Formula  Symmetry  Method  Result
PtTi3N2  P63/mmc  r2SCAN  volume 12 Å³/atom
B  Pnnm  AMSET without the carriers' screening of phonons (r2SCAN's bands fitted to HSE06's, with spin-orbit coupling)  share of polar phonons in the pure crystal's scattering of holes at 900 K 83 %; ratio of the best axis's peak power factor with holes at 900 K by AMSET to the worst axis's at that doping 4.8; peak power factor with holes at 900 K by AMSET along the best axis 137.0 μW/(cm K²); conductivity with 10¹⁹ holes per cm³ at 900 K by AMSET 37 S/cm; mobility with 10¹⁹ holes per cm³ at 900 K by AMSET 23 cm²/(V s)